Compound & System & Functional & Remark & Result \\
\hline
interfacial Si in the Ir(111)/two-layer graphene coincidence supercell & interfacial area of 0.83 nm² per solute, 13:16 surface-cell matching, rotated 13.9°, strains of -0.5% and -0.5% applied to the graphene & rev-vdW-DF2 & the same calculation in r2SCAN missed its lab check; an idealized interface, with no sites tried inside the graphene & change in ideal cleavage energy per impurity atom with the impurity staying on graphene (Rice–Wang, negative if weakening) 5.04 eV \\
bcc Mo Σ5 (310)[001] symmetrical tilt grain boundary with Ge impurity & 0.78 nm² per solute atom & r²SCAN & only its sign was checked against measurements & Δ(2γ_int) per solute atom in the Rice-Wang model, solute at its most stable site on either fracture surface (negative = embrittling) -1.59 eV; solute-induced change in work of separation, with the solute at its most stable site on either fracture surface -0.32 J/m^2 \\
Si segregating to the (21-31) twin boundary of hexagonal close-packed Ru & 0.93 nm² per solute atom & r²SCAN & only its sign was checked against measurements; the host has moments that may be an artifact & Δ(2γ_int) per solute atom in the Rice-Wang model, solute at its most stable site on either fracture surface (negative = embrittling) -0.75 eV; solute-induced change in work of separation, with the solute at its most stable site on either fracture surface -0.13 J/m^2 \\
interstitial N at the (011) twin boundary in C54 TiSi2 & one solute atom per 1.13 nm², with a the shortest axis and c the longest & GGA-PBEsol & not checked against measurements; the fracture surfaces are metastable & Δ(2γ_int) per solute atom in the Rice-Wang model, solute at its most stable site on either fracture surface (negative = embrittling) -2.48 eV \\
S on the W site at the (103)[010] symmetric tilt grain boundary in C11b WSi2 & 1.00 nm² per solute atom & r²SCAN & not checked against measurements & Δ(2γ_int) per solute atom in the Rice-Wang model, solute at its most stable site on either fracture surface (negative = embrittling) -5.51 eV; solute-induced change in work of separation, with the solute at its most stable site on either fracture surface -0.89 J/m^2; surface segregation energy from a substitutional site in bulk WSi2, solute at its most stable site on either fracture surface (negative if bound) -6.79 eV \\
substitutional Cu on Sc sites at the Al3Sc(111)/TiN(111) interface (N-terminated TiN) & one solute atom per 0.87 nm², with TiN strained -3.4% and -3.4% to fit a 1:4 surface-cell match at 0° rotation & RPBE & the same calculation in r2SCAN missed its lab check; an idealized interface, with no sites tried inside the TiN; the conductor would break within itself first & effect of solute on work of separation, per solute atom, Rice-Wang (positive = cohesion-enhancing, negative = embrittling), Al3Sc-side fracture surface carrying the solute 0.05 eV \\
interfacial Re at coincident Mo(110)/3C-SiC(111) (Si-terminated) & one solute atom per 0.84 nm², with SiC strained 2.3% and 0.2% to fit a 6:5 surface-cell match at 19.5° rotation & RPBE & the same calculation in r2SCAN missed its lab check; an idealized interface, with no sites tried inside the SiC & solute-induced change in the work of separation per solute atom in the Rice-Wang model, solute on the Mo side after fracture (negative = embrittling) 0.06 eV \\
B substituting for Si at the coincidence interface of tetragonal MoSi2(110) with Si-terminated 3C-SiC(111) & one solute atom per 0.71 nm², matched at 4:9 surface cells, rotated by 0.1°, SiC strained by -2% and -2.3% & RPBE & the same calculation in r2SCAN missed its lab check; an idealized interface, with no sites tried inside the SiC & effect of solute on work of separation, per solute atom, Rice-Wang (positive = cohesion-enhancing, negative = embrittling), MoSi2-side fracture surface carrying the solute 0.01 eV \\
Au at the fcc Cu Σ9 (221)[1-10] symmetric tilt GB & 0.77 nm² per solute atom & r²SCAN & only its sign was checked against measurements & Δ(2γ_int) per solute atom in the Rice-Wang model, solute at its most stable site on either fracture surface (negative = embrittling) -0.45 eV; solute-induced change in work of separation, with the solute at its most stable site on either fracture surface -0.09 J/m^2 \\
H at the coincidence boundary between Mo (110) and hexagonal wurtzite AlN (000-1) terminated by N & one solute atom per 0.84 nm², with AlN strained 1.4% and -0.6% to fit a 6:5 surface-cell match at 19.5° rotation & RPBE & the same calculation in r2SCAN missed its lab check; an idealized interface, with no sites tried inside the AlN & solute-induced change in the work of separation per solute atom in the Rice-Wang model, solute on the Mo side after fracture (negative = embrittling) -0.80 eV \\
O at the coincidence interface of Ru(0001) with O-terminated α-quartz SiO2(0001) & one solute atom per 0.82 nm², matched at 13:4 surface cells, rotated by 13.9°, SiO2 strained by -0.9% and -0.9% & GGA-PBEsol & the same calculation in r2SCAN missed its lab check; an idealized interface, with no sites tried inside the SiO2; the fracture surfaces are metastable; the bare oxygen-rich face may have a lower form & solute-induced change in the work of separation per solute atom in the Rice-Wang model, solute on the Ru side after fracture (negative = embrittling) -0.85 eV \\
P segregant at the Ti-terminated Mo(110)/TiN(111) coincidence interface & one solute atom per 0.98 nm², with TiN strained 0.2% and -2.7% to fit a 14:13 surface-cell match at 0.8° rotation & r²SCAN & this method missed its lab check; an idealized interface, with no sites tried inside the TiN & effect of solute on work of separation, per solute atom, Rice-Wang (positive = cohesion-enhancing, negative = embrittling), TiN-side fracture surface carrying the solute -1.35 eV; change in Griffith work of interfacial separation due to the solute, per unit area, solute on the TiN free surface after cleavage -0.22 J/m^2 \\
B segregant at the N-terminated Ru(0001)/TiN(111) coincidence interface & one solute atom per 1.01 nm², with TiN strained 0.3% and 0.3% to fit a 16:13 surface-cell match at 13.9° rotation & GGA-PBEsol & the same calculation in r2SCAN missed its lab check; an idealized interface, with no sites tried inside the TiN & effect of solute on work of separation, per solute atom, Rice-Wang (positive = cohesion-enhancing, negative = embrittling), TiN-side fracture surface carrying the solute -2.24 eV \\
Pd at the Cu(111)/TiN(111) coincidence interface with N-terminated TiN & one solute atom per 0.66 nm², with TiN strained -2.4% and -2.4% to fit a 4:3 surface-cell match at 30° rotation & GGA-PBEsol & the same calculation in r2SCAN missed its lab check; an idealized interface, with no sites tried inside the TiN & effect of solute on work of separation, per solute atom, Rice-Wang (positive = cohesion-enhancing, negative = embrittling), TiN-side fracture surface carrying the solute 1.30 eV \\
interstitial H at the coincidence interface of Al-terminated θ-CuAl2(001) with O-terminated α-quartz SiO2(0001) & one solute atom per 1.08 nm², with SiO2 strained 3.5% and -0.4% to fit a 3:5 surface-cell match at 15° rotation & RPBE & the same calculation in r2SCAN missed its lab check; an idealized interface, with no sites tried inside the SiO2; the partner has distorted; the conductor would break within itself first; the fracture surfaces are metastable; the bare oxygen-rich face may have a lower form & effect of solute on work of separation, per solute atom, Rice-Wang (positive = cohesion-enhancing, negative = embrittling), CuAl2-side fracture surface carrying the solute 0.18 eV \\
nitrogen at the coincidence interface joining Rh(111) to bcc Ta(110) & 1 solute per 0.75 nm², 6:5 surface unit cell match, twist angle 19.5°, Ta strain -0.4% and -2.4% & r²SCAN & this method missed its lab check; an idealized interface, with no sites tried inside the Ta; the host has moments that may be an artifact; the conductor would break within itself first & solute-induced change in the work of separation per solute atom in the Rice-Wang model, solute on the Ta side after fracture (negative = embrittling) -1.33 eV; change in work of separation per unit area (solute on the Ta fracture surface) -0.28 J/m^2 \\
Mg at the Σ11 (113)[1-10] symmetric tilt grain boundary of fcc Ir & 0.86 nm² per solute atom & GGA-PBEsol & only its sign in r2SCAN was checked against measurements & Rice-Wang change in work of separation per solute atom, solute left in its as-cleaved position (negative if embrittling) -1.01 eV \\
S substituting for Si at the coincidence interface of tetragonal MoSi2(110) with two sheets of graphene & one solute atom per 0.71 nm², matched at 4:13 surface cells, rotated by 13.9°, graphene strained by 2.1% and 1.8% & RPBE+D4 & the same calculation in r2SCAN missed its lab check; an idealized interface, with no sites tried inside the graphene & effect of solute on work of separation, per solute atom, Rice-Wang (positive = cohesion-enhancing, negative = embrittling), MoSi2-side fracture surface carrying the solute -0.67 eV \\
W→Al substitution (W in place of Al) at the Σ3 (112)[1-10] symmetric tilt GB in CsCl-structure RuAl & 0.87 nm² per solute atom & r²SCAN & not checked against measurements; the host has moments that may be an artifact & Rice-Wang change in work of separation per solute atom, solute left in its as-cleaved position (negative if embrittling) 1.27 eV; change in ideal work of separation per area, solute remaining where cleavage leaves it 0.23 J/m^2; ΔE_seg,surf vs substitutional site in bulk RuAl, as-cleaved solute position, negative if bound 1.01 eV \\
palladium at the coincidence-lattice interface of copper (111) with the nitrogen-terminated (0001) face of WC-type TaN & one solute atom per 0.66 nm², with TaN strained -0.6% and -0.6% to fit a 4:3 surface-cell match at 30° rotation & r²SCAN & this method missed its lab check; an idealized interface, with no sites tried inside the TaN; the fracture surfaces are metastable & solute-induced change in the work of separation per solute atom in the Rice-Wang model, solute on the Cu side after fracture (negative = embrittling) -0.16 eV; change in work of separation per unit area (solute on the Cu fracture surface) -0.04 J/m^2 \\
Ti solute at the Σ3 (111)[1-10] STGB in fcc Al & 0.83 nm² per solute atom & GGA-PBEsol & only its sign in r2SCAN was checked against measurements; may depend on the cell's size & Rice-Wang change in work of separation per solute atom, solute left in its as-cleaved position (negative if embrittling) 0.56 eV \\
P substituting for Al at the coincidence interface of RuAl(110) with Ti-terminated TiN(111) & one solute atom per 1.64 nm², matched at 13:21 surface cells, rotated by 11.3°, TiN strained by 1.7% and -1.2% & GGA-PBEsol & the same calculation in r2SCAN missed its lab check; an idealized interface, with no sites tried inside the TiN; the conductor would break within itself first & effect of solute on work of separation, per solute atom, Rice-Wang (positive = cohesion-enhancing, negative = embrittling), TiN-side fracture surface carrying the solute 2.39 eV \\
F at the Cu(111)/β-Si3N4(0001) coincidence interface & one solute atom per 0.50 nm², with Si3N4 strained -0.3% and -0.3% to fit a 9:1 surface-cell match at 0° rotation & GGA-PBEsol & the same calculation in r2SCAN missed its lab check; an idealized interface, with no sites tried inside the Si3N4; the conductor would break within itself first; the fracture surfaces are metastable; includes a transfer of charge that parted faces wouldn't have & effect of solute on work of separation, per solute atom, Rice-Wang (positive = cohesion-enhancing, negative = embrittling), Si3N4-side fracture surface carrying the solute -1.37 eV \\
interstitial carbon at the coincidence boundary between the (110) face of tetragonal WSi2 and the Ti-terminated TiN(111) surface & one solute atom per 0.71 nm², with TiN strained 1.2% and 0.4% to fit a 4:9 surface-cell match at 0.2° rotation & RPBE & the same calculation in r2SCAN missed its lab check; an idealized interface, with no sites tried inside the TiN; the conductor would break within itself first & effect of solute on work of separation, per solute atom, Rice-Wang (positive = cohesion-enhancing, negative = embrittling), TiN-side fracture surface carrying the solute -1.04 eV \\
P solute at the Σ9(114)[1-10] STGB in bcc W & 0.85 nm² per solute atom & r²SCAN & only its sign was checked against measurements & Rice-Wang change in work of separation per solute atom, solute left in its as-cleaved position (negative if embrittling) -1.36 eV; change in ideal work of separation per area, solute remaining where cleavage leaves it -0.26 J/m^2 \\
substitutional Sn on the Al sublattice at the (211) twin boundary in θ-CuAl2 & 0.74 nm² per solute atom & RPBE & not checked against measurements & Rice-Wang change in work of separation per solute atom, solute left in its as-cleaved position (negative if embrittling) -0.45 eV \\
B interstitial at the coincidence-site-lattice interface between Al3Sc(111) and N-terminated TaN(0001) with the WC structure & one solute atom per 0.87 nm², with TaN strained -1.6% and -1.6% to fit a 1:4 surface-cell match at 0° rotation & GGA-PBEsol & the same calculation in r2SCAN missed its lab check; an idealized interface, with no sites tried inside the TaN; the conductor would break within itself first; the fracture surfaces are metastable & effect of solute on work of separation, per solute atom, Rice-Wang (positive = cohesion-enhancing, negative = embrittling), TaN-side fracture surface carrying the solute -3.70 eV \\
Mn replacing Al at the coincidence interface of Al3Sc(111) with O-terminated α-quartz SiO2(0001) & one solute atom per 0.87 nm², with SiO2 strained 1.7% and 1.7% to fit a 3:4 surface-cell match at 30° rotation & RPBE & the same calculation in r2SCAN missed its lab check; an idealized interface, with no sites tried inside the SiO2; the partner has distorted; a lower structure may exist; the conductor would break within itself first; the fracture surfaces are metastable; the bare oxygen-rich face may have a lower form & effect of solute on work of separation, per solute atom, Rice-Wang (positive = cohesion-enhancing, negative = embrittling), Al3Sc-side fracture surface carrying the solute 0.21 eV \\
Cu solute at the CSL-matched Mo(110)‖Ru(0001) interface & 1 solute per 1.05 nm², 15:16 surface unit cell match, twist angle 24.7°, Ru strain 3% and 0.9% & r²SCAN & this method missed its lab check; an idealized interface, with no sites tried inside the Ru & solute-induced change in the work of separation per solute atom in the Rice-Wang model, solute on the Ru side after fracture (negative = embrittling) 0.03 eV; change in work of separation per unit area (solute on the Ru fracture surface) 0.00 J/m^2 \\
Si→Rh substitution (Si in place of Rh) at the Σ3 (112)[1-10] symmetric tilt GB in CsCl-structure RhAl & 0.87 nm² per solute atom & RPBE & not checked against measurements & Δ(2γ_int) per solute atom in the Rice-Wang model, solute at its most stable site on either fracture surface (negative = embrittling) -1.93 eV \\
Ru solute at the Σ3 (111)[1-10] STGB in fcc Rh & 0.75 nm² per solute atom & r²SCAN & only its sign was checked against measurements; the host has moments that may be an artifact & Δ(2γ_int) per solute atom in the Rice-Wang model, solute at its most stable site on either fracture surface (negative = embrittling) -0.07 eV; solute-induced change in work of separation, with the solute at its most stable site on either fracture surface -0.01 J/m^2 \\
Al_Ti at the coherent C54-TiSi2(001)/O-terminated SiO2(0001) (α-quartz) interface & solute coverage of one atom per 0.59 nm², surface unit cells matched 1:1, relative rotation 0.1°, -2.9% and -3.4% strain on SiO2, a < b < c setting & r²SCAN & this method missed its lab check; an idealized interface, with no sites tried inside the SiO2; the fracture surfaces are metastable; the host has moments that may be an artifact; the conductor would break within itself first; the bare oxygen-rich face may have a lower form & effect of solute on work of separation, per solute atom, Rice-Wang (positive = cohesion-enhancing, negative = embrittling), TiSi2-side fracture surface carrying the solute -0.38 eV; change in Griffith work of interfacial separation due to the solute, per unit area, solute on the TiSi2 free surface after cleavage -0.10 J/m^2 \\